First-principles data

Within HSE12s, a neutral C vacancy (site 2 of 4) in TaNb6MoC4 (P3m1) (48-atom cell) is found to have a density of states within about 0.4 eV of the Fermi level of 0.362 states/eV per atom.